{"formula": "tetragonal PbSrHf2O6", "sg": "I-42m, tetragonal", "xc": "DFT-PBE", "frequency of the lowest Γ-point optical mode (negative values denote imaginary frequencies) [1/cm]": -84.98}
{"formula": "cubic HgCdTe2", "sg": "F-43m, cubic", "xc": "r2SCAN+rVV10", "remark": "doubtful: so small a gap may close between the k-points", "calculated Eg [eV]": 0.05}